We ran LAK ΔSCF on r2SCAN geometries on a Ga atom (with a share of the trapped electrons; neighbours O at 1.88, 1.90 and 1.96 Å; nearest metal Zn at 2.51 Å; 1.62 Å from the defect) at an O vacancy (charge 0; the missing O was bonded to 2 In, 1 Ga and 1 Zn; nearest metals Ga at 1.6 Å, Zn at 1.7 Å, In at 2.5 Å, In at 3.2 Å and Ga at 3.8 Å) in reduced-density amorphous InGaZnO4 (ρ = 5.24 g cm⁻³) (remark: not checked against measurements; a learned potential made the glass) and found that its Ga 2p core-level binding energy shift relative to the Ga average in the defect-free film is -0.68 eV.